DFT results

crystal & symmetry & case & functional & remark & calculated bandgap energy [eV] & lab value \\
\hline
Zn4SSeTe2 & Cm & -1.5% uniaxial strain along [010] & DFT (LDA) & - & 0.26 & - \\
SbBr3 & P-1 & - & GW (G0W0 from HSE06) & - & 3.46 & - \\
NaLiMgSe2 & P3m1 & with the lattice vectors of NaLiMgS2 & DD-RSH-CAM & - & 4.29 & - \\
CdGaSbTe & Cm & - & hybrid DFT (HSE06) & - & 0.57 & - \\
PdSb2 & Pnnm & -1.2% uniaxial strain along [010] & SCAN & - & 0.00 & unstrained PdSb2 (Pa-3): band gap = 0 eV (a metal, no gap) \\
HfInSe & P4/nmm & - & hybrid DFT (HSE06) & - & 0.00 & - \\
ordered Sb2Se0.5Te2.5 & C2/m & - & rVV10 & - & 0.00 & - \\
SrCa5O6 & C2/m & under biaxial strain of -1.5% in the (001) plane & hybrid DFT (HSE06) & - & 5.16 & - \\
kesterite Cu2ZnSnS4 & - & under biaxial strain of +1.2% in the (001) plane & hybrid DFT (HSE06) & - & 1.25 & - \\
CBrN & Pmmn & - & DFT (LDA) & doubtful: it relaxed to a cell whose proportions differ from the given one's by over 8% & 4.02 & - \\
InAl2GaTeSe3 & Cm & - & r2SCAN+D3(BJ) & - & 1.42 & - \\
ordered In0.25Al0.75As & I-42m & - & hybrid DFT (HSE06) & - & 2.16 & - \\